Computed values

Crystal & Space group & System & Theory & Remark & Result & expt. \\
\hline
titanium antimonide (TiSb₂) & #140 & point defect Mo_Ti, site fraction 1/8 & WC & - & N(E) within ~0.4 eV of EF 0.541 states/eV per atom & - \\
tantalum tungsten nitride (TaWN₂) & #25 & point defect C_N (next to 2 Ta and 4 W), 16.7% C doping & LDA (VWN) & - & N(E) within ~0.4 eV of EF 0.306 states/eV per atom & - \\
WGeSi & #107 & point defect V_W⁰, 27-atom simulation cell, -1% equibiaxial strain parallel to (001) & GGA-PBE & - & N(E) within ~0.4 eV of EF 0.210 states/eV per atom & - \\
molybdenum arsenide (MoAs) & #194 & point defect V_As⁰, simulation box of 32 atoms & GGA-PBEsol & - & N(E) within ~0.4 eV of EF 0.564 states/eV per atom & - \\
ordered Zr₀.₅Ti₀.₅Ta₆ & #148 & - & GGA-PBEsol & - & N(E) within ~0.4 eV of EF 1.396 states/eV per atom; mixing enthalpy with respect to R3̄ TiTa₆ and R3̄ ZrTa₆ 2.564 meV per atom & - \\
La-Au-Cu-Al compound La₂AuCuAl₆ & #99 & - & GGA-PBEsol & - & N(E) within ~0.4 eV of EF 0.288 states/eV per atom & - \\
lithium iron chloride (Li₂FeCl₄) & #65 & - & GGA-PBE & doubtful & N(E) within ~0.4 eV of EF 0.490 states/eV per atom; spin polarization near EF -100 % & - \\
Ta & #229 & - & rev-vdW-DF2 & - & N(E) within ~0.4 eV of EF 1.284 states/eV per atom; isotropic shear modulus μ (Hill approximation) 65.59 GPa; Hill-averaged Young's modulus 177.2 GPa; single-crystal elastic constant C11 272.5 GPa; single-crystal elastic constant C12 160.1 GPa; single-crystal elastic constant C44 72.73 GPa & shear modulus 69 GPa (annealed), Young's modulus 190 GPa (bcc, 293 K), C11 266.32 GPa (bcc), C12 161 GPa (single crystal, 300 K), C44 82.49 GPa (bcc, single crystal, 300 K, adiabatic) \\
Ag-Cu-Sn compound AgCu₂Sn & #11 & point defect Fe_Cu (next to 2 Ag, 6 Cu and 4 Sn), 25% Fe doping & r²SCAN+rVV10 & - & N(E) within ~0.4 eV of EF 0.319 states/eV per atom; spin polarization near EF -25.99 %; total spin moment ms of the cell 2.822 μB; highest spin magnetic moment among all atomic sites 2.762 μB & - \\
Nb & Im-3m & - & r²SCAN & - & N(E) within ~0.4 eV of EF 1.356 states/eV per atom & - \\
NiFe & Fmmm & Cu substituting for Ni (next to 7 Fe and 5 Ni), 25% Cu & GGA-PBE & - & N(E) within ~0.4 eV of EF 0.846 states/eV per atom; spin polarization near EF -37.04 %; total spin moment ms of the cell 11.89 μB; highest spin magnetic moment among all atomic sites 2.615 μB & - \\
Ba2FeTaO6 & P4/mmm & N substituting for O (next to 1 Fe and 1 Ta), 8.33% N & BLYP & - & N(E) within ~0.4 eV of EF 0.177 states/eV per atom; spin polarization near EF -78.80 %; total spin moment ms of the cell 6.997 μB; highest spin magnetic moment among all atomic sites 3.607 μB & - \\
ordered PtGe₀.₅Si₀.₅ & #31 & - & GGA-PBE & - & N(E) within ~0.4 eV of EF 0.252 states/eV per atom & - \\
Mg-Cu-Zn compound Mg₂Cu₃Zn & #166 & point defect Li_Zn, site fraction 1/4 & GGA-PBE & - & N(E) within ~0.4 eV of EF 0.397 states/eV per atom & - \\
ordered Sn₀.₁Si₀.₄Ge₀.₅ & #8 & point defect V_Ge⁰ (site 3 of 5), simulation box of 30 atoms & LAK & - & N(E) within ~0.4 eV of EF 0.169 states/eV per atom & - \\
ordered Hf₀.₆Zr₀.₄N & #12 & point defect Nᵢ⁰, simulation box of 30 atoms & GGA-PBEsol & - & N(E) within ~0.4 eV of EF 0.258 states/eV per atom & - \\
barium iron niobium oxide (Ba₂FeNbO₆) & #123 & point defect N_O (next to 2 Nb), 8.33% N doping & GGA-PBEsol & - & N(E) within ~0.4 eV of EF 0.222 states/eV per atom; spin polarization near EF -33.43 %; total spin moment ms of the cell 7.225 μB; highest spin magnetic moment among all atomic sites 3.041 μB & - \\
iridium palladium germanide (IrPdGe) & #129 & point defect Ga_Ge, site fraction 1/8 & GGA-PBE & - & N(E) within ~0.4 eV of EF 0.717 states/eV per atom & - \\
TiAl3 & C2/m & neutral Ti vacancy, 24-atom cell & GGA-PBE & - & N(E) within ~0.4 eV of EF 0.631 states/eV per atom & - \\
tungsten titanium molybdenum telluride (WTiMo₂Te₈) & #156 & point defect Ti_Mo⁰ (site 1 of 2), simulation box of 36 atoms & rev-vdW-DF2 & - & N(E) within ~0.4 eV of EF 0.461 states/eV per atom & - \\
rammelsbergite (NiAs₂) & #58 & point defect Cu_Ni, site fraction 1/8 & GGA-PBEsol & - & N(E) within ~0.4 eV of EF 0.390 states/eV per atom & - \\
Mo3B2 & P4/mbm & neutral B interstitial, 30-atom cell & r²SCAN+D3(BJ) & - & N(E) within ~0.4 eV of EF 0.486 states/eV per atom & - \\
ordered W₀.₅Mo₀.₅Ru₃ & #187 & point defect W_Ru⁰ (site 1 of 2), simulation box of 24 atoms & GGA-PBEsol & - & N(E) within ~0.4 eV of EF 0.909 states/eV per atom & - \\
Mg-Ag-Au compound Mg₄AgAu₃ & #229 & - & GGA-PBEsol & - & N(E) within ~0.4 eV of EF 0.286 states/eV per atom; highest Gamma-point phonon wavenumber of the calculated cell 264.0 cm⁻¹; mixing enthalpy with respect to Pm3̄m MgAu and Pm3̄m MgAg -5.330 meV per atom & - \\
hafnium tantalum carbide (HfTa₄C₅) & #12 & point defect V_Ta⁰ (site 2 of 2), simulation box of 30 atoms & GGA-PBE & - & N(E) within ~0.4 eV of EF 0.249 states/eV per atom & - \\
tantalum germanide (Ta₅Ge₃) & #69 & - & GGA-PBE & - & N(E) within ~0.4 eV of EF 0.380 states/eV per atom & - \\
cobalt palladium silicide (Co₃PdSi₄) & #146 & - & r²SCAN & - & N(E) within ~0.4 eV of EF 0.351 states/eV per atom & - \\
tantalum niobium vanadium nitride (TaNbVN₃) & #143 & point defect v_Nb⁰, simulation box of 36 atoms & r²SCAN & - & N(E) within ~0.4 eV of EF 0.263 states/eV per atom & - \\
iron nickel silicide (FeNiSi₄) & #166 & point defect V_Si⁰ (4-fold site), simulation box of 24 atoms & GGA-PBE & - & N(E) within ~0.4 eV of EF 0.511 states/eV per atom & - \\
Sr-Al compound SrAl₄ & #139 & - & revTPSS & - & N(E) within ~0.4 eV of EF 0.291 states/eV per atom & - \\
Nb₃TaPN₃ & #6 & point defect Hᵢ⁰, simulation box of 32 atoms & r²SCAN+D3(BJ) & doubtful: the average over energy may be far from the value at the Fermi level itself, and can even change the other way & N(E) within ~0.4 eV of EF 0.123 states/eV per atom & - \\
TiGeSi & #22 & point defect Ga_Ge, site fraction 1/12 & GGA-PBE & - & N(E) within ~0.4 eV of EF 0.399 states/eV per atom & - \\